Calculated properties

gaseous InCl2I, name: dichloroiodoindium by binary-encounter-Bethe (BEB) theory on G0W0 levels//ωB97X-D3(BJ) (remark: not checked against measurements) → total electron-impact ionization cross section at 100 eV 14.9 Å², total electron-impact ionization cross section at 200 eV 11.5 Å², total electron-impact ionization cross section at 500 eV 6.73 Å², total electron-impact ionization cross section at 1000 eV 4.08 Å²
amorphous Ga-Zn oxide (Ga:Zn = 2:1), O atom (neighbours Ga at 1.85 Å (which has 4 O), Ga at 1.87 Å (3 O), Zn at 1.93 Å (4 O); 2.94 Å from the defect) at an O vacancy holding one H (charge -1; as H on metal; the missing O was bonded to 3 Ga; nearest metals Ga at 1.7 Å, Ga at 1.8 Å, Ga at 2.2 Å, Zn at 2.9 Å and Ga at 3.1 Å) by LAK on r2SCAN geometries (remark: such values missed their lab check; a learned potential made the glass; metals trap two of the electrons) → quadrupole coupling C_Q of ¹⁷O 4.50 MHz, field-gradient asymmetry η 0.51
monoclinic diarsenic triselenide, aluminum interstitial by HSE06 (remark: a lower state may be missing; a further charge may be stable; this method missed its lab check) → highest stable charge 3 e, lowest stable charge -1 e
h-boron nitride, boron-site beryllium adjacent to antisite boron on the nitrogen sublattice, expt. lattice, Q = +3 by r²SCAN → Bader charge of B (one atom 1.2 Å from the defect's centre) 2.16 e, Bader charge of N (mean over 2 atoms 1.6 Å from the defect's centre) -2.33 e, Bader charge of B (mean over 2 atoms 2.2 Å from the defect's centre) 1.52 e, Bader charge of N (one atom 2.6 Å from the defect's centre) -2.25 e, Bader charge of N (one atom 2.7 Å from the defect's centre, the lower in value of 2 sorts there) -2.32 e, Bader charge of N (mean over 2 atoms 2.7 Å from the defect's centre, the higher in value of 2 sorts there) -2.21 e